At the r²SCAN level, Sr₂PdGa₃ (P-6m2, no. 187) shows a net magnetic moment μ of 0.0 μ_B/atom.

At the r²SCAN level, Zr₃Ag₄Zn₂ (I4/mmm, no. 139) shows a mean atomic volume of 18 Å³/atom.

At the DD-RSH-CAM with spin-orbit coupling level, YAgTe2 (P-421m) shows a calculated smallest vertical gap relative to the band gap E_g, both from DD-RSH-CAM of 0.03 eV.

According to r²SCAN, the (121) Sc₃Cu₄Ge₄ surface (Immm, no. 71) has a surface formation energy of 1.3 J m-2.

At the r²SCAN+rVV10 level, CaCd₃Se₄ (P-43m, no. 215) shows a shear modulus G of 9 GPa and a Young's modulus of 26 GPa.

According to r²SCAN, MgHg₂CdTe₄ (I-42m, no. 121) has a r2SCAN-BTE phonon thermal conductivity at room temperature, maximised over all directions of 0.90 W/m-K.

According to r²SCAN+rVV10, the (11-20) ordered CdTe₀.₈S₀.₂ surface (P3m1, no. 156) has an ionization potential (IP) of 5.6 eV.

According to Ziman's formula (on r²SCAN's electron-phonon coupling, with PBEsol's spin-orbit correction), Hf₂CoIn (C2/m, no. 12) has a r2SCAN phonon-limited temperature coefficient of resistivity α at room temperature with any correction for spin-orbit coupling of 0.348 % per K.

According to r²SCAN+D4, Y₂GeI₂ (R-3m, no. 166) has a mass per unit volume of 5.08 g cm⁻³ and a formation energy with respect to competing phases of -58 meV/atom.

According to Boltzmann equation in r²SCAN, Ca3MgO4 (Cmmm) has a fractional contribution of intermode tunnelling to κ_ph at room temperature from the phonon Boltzmann equation in r2SCAN of 8.00 %, a lattice thermal conductivity anisotropy ratio κ_max/κ_min at room temperature (BTE, r2SCAN) of 1.11, a lowest directional κ_L at room temperature (r2SCAN, phonon BTE) of 6.84 W/m-K, a mean phonon Γ/ω (r2SCAN, 300 K) of 3.8 % and a Tr(κ_L)/3 (r2SCAN, T = 300 K) of 7.31 W/m-K.

At the linear response in r²SCAN level, NiAl₂ (Fm-3m, no. 225) (spin-orbit: if heavy) shows a dimensionless e-ph coupling constant of 0.33.

According to r²SCAN, PbIn₂O₅ (Cmcm, no. 63) has an E_f of -1.5 eV/atom.

According to r²SCAN, SrWN₃ (P1, no. 1) has a bulk modulus B_0 of 114 GPa.

According to r²SCAN, from the optical spectrum, TiOF (Pmmn) has a conduction-electron plasma energy of 3.77 eV.

According to r²SCAN+U, Ba₂Cu₃O₅ (Cmmm, no. 65) has an E_f of -1.7 eV/atom.

At the r²SCAN level, Be2SiO4 (R-3) shows a net magnetic moment μ of 0.0 μ_B/atom.